{"compound": "ZnCuAl4O8", "space_group": "F-43m", "method": "optB86b-vdW", "remark": "doubtful: it includes the strain energy of another functional's geometry", "excess enthalpy over a mechanical mixture of I41/amd CuAl2O4 and I41/amd ZnAl2O4 [meV per atom]": 2.148}